Computed values

According to PBEsol, with the gap widened to HSE06's, Al3AgAs2Se2 in P-4m2 has an electronic permittivity with the gap widened to HSE06's of 6.9 and a static permittivity with the gap widened to HSE06's of 9.2. According to r2SCAN+U, the (010) surface of BaY2NiO5 in Immm has a surface energy of 1.05 J/m². At the r2SCANh level, Nb2ZnBa3O9 in P-3m1 shows a volume of 13.7 Å³ per atom. At the r²SCAN level, Pd5GeSb (100) in P4/mmm shows a work function of 4.48 eV. At the r²SCAN level, PdTe in P4_2/mmc shows an energy of formation of -0.29 eV per atom. As measured, PdTe (kotulskite, P63/mmc) has a formation enthalpy of -37.7 kJ/mol (298.15 K). At the r²SCAN level, the (100) surface of BaRhCd in C2/m shows a work function of 2.54 eV. At the HSE06 level, Al(NO3)3·6H2O in C2/c shows a calculated band gap of 5.79 eV. According to r²SCAN, Zn2VO4 in P4122 (remark: the magnetic order is undecided) has a net moment of 0.14 μB per atom. At the r²SCAN level, Zn4Te3S in Pmn21 (remark: without LO-TO splitting) shows a top optical phonon of 290 cm⁻¹. According to r²SCAN, Ga7Ge2 in P-31m has a density of 6.37 g/cm³, an energy above competing phases of 239 meV/atom, a cohesive energy of 2.83 eV/atom and a states at Fermi level of 0.38 per eV per atom. At the r²SCAN level, L21 AlNi2Sc (111) (NM calculation) shows a surface energy of 1.86 J/m². At the r2SCANh, of the electrons alone, at long wavelengths level, TiGeO4 in Cmmm shows a birefringence of 0.243 and a refractive index of 2.237.